{"compound": "SrCu2O3", "space_group": "Cmmm", "system": "under 5 GPa pressure", "method": "PBEsol", "remark": "doubtful", "minimum first-shell distance around Cu [Å]": 1.874}
{"compound": "Cu2ZnSiS4", "space_group": "Pc", "method": "r2SCAN", "minimum first-shell distance around Cu [Å]": 2.275, "maximum first-shell Cu–neighbour separation r_max [Å]": 2.334}